Simulation summary

a free-standing (001) film of 6 cation layers cut from monoclinic (P21/c) HfO2, with 2 × (O replaced by 2 F) on each face per 26 Å² cell by HSE06 on r²SCAN+rVV10 geometries (remark: not checked against measurements; the k-mesh can miss a band edge) => electron affinity E_vac − EC (bulk EC, avg. of both faces) 4.69 eV